Computed values

| crystal | symmetry | case | functional | remark | result |
|---|---|---|---|---|---|
| Al5Ga3Sb4As4 | Cm, #8 | - | HSE06 | - | heat of formation -0.2 eV atom⁻¹ |
| Sc4IrNiCu2 | R-3m, #166 | Co-for-Ni substitution, 1 in every 4 substituted | r2SCAN+SOC | - | density of electronic states g(E) within roughly 0.4 eV on either side of the Fermi level 0.626 states/eV per atom |
| La3Pt2Cu4 | C2/m, #12 | - | r2SCAN | - | density of electronic states g(E) within roughly 0.2 eV on either side of the Fermi level 0.630 states/eV per atom |
| In6Al7 | R-3m, #166 | - | mBEEF | - | density of electronic states g(E) within roughly 0.4 eV on either side of the Fermi level 0.384 states/eV per atom |
| Y6TaO12 | R-3 | - | PBEsol | - | density of electronic states g(E) within roughly 0.4 eV on either side of the Fermi level 0.553 states/eV per atom; modulus of rigidity (Hill average) 65.69 GPa; Young's modulus (Voigt–Reuss–Hill average) 173.5 GPa; single-crystal elastic constant C11 256.1 GPa; single-crystal elastic constant C12 131.3 GPa; single-crystal elastic constant C13 99.62 GPa |
| Be2SeTe | I-42d, #122 | I-for-Te substitution, 1 in every 16 substituted | r2SCAN | doubtful | energy of substitution 2.0 eV |
| SnGe3C2 | P3m1 | (11-20) surface, 5.4 Å film | r2SCAN | - | WF 4.6 eV |
| SnGeSe3 | P-31m, #162 | Al-for-Sn substitution, 1 in every 6 substituted | r2SCAN+rVV10 | - | density of electronic states g(E) within roughly 0.4 eV on either side of the Fermi level 0.295 states/eV per atom |